HSE06 without dispersion (on r2SCAN+rVV10's structures) gives metatelluric acid (H2TeO4) (space group No. 14) (scheme: MBD, parts: layers) a HSE06 exfoliation energy without dispersion correction of -0.4 meV Å⁻².

PBEsol gives intermetallic ReRh (space group No. 51) an E_f of -0.2 eV atom⁻¹.

r²SCAN gives MgBe2Te3 (space group Cmc21) a density ρ of 4.53 g/cm³, an energy relative to competing phases of 34 meV per atom and an E_coh of 3.32 eV atom⁻¹.

r²SCAN gives the (310) surface plane of scandium indium sulfide Sc8InS4 (space group No. 87) a specific surface energy of 1.1 J m-2.